Simulation summary

PET-OMat-S (machine-learned potential) gives a nanosheet of ordered W₀.₅Mo₀.₅Te₂ (uniaxially strained by +6% along a shortest lattice vector, transverse dimensions unchanged) a strain energy of 29.71 meV per atom and a uniaxial stress (tension positive) of 4.050 N/m.
DFT-PBEsol gives MgZn3O4 (space group Pmm2) (-3% biaxial strain in the (001) plane, other dimensions held) a strain energy of 21.44 meV per atom and an average in-plane stress (tensile positive) of -9.942 GPa.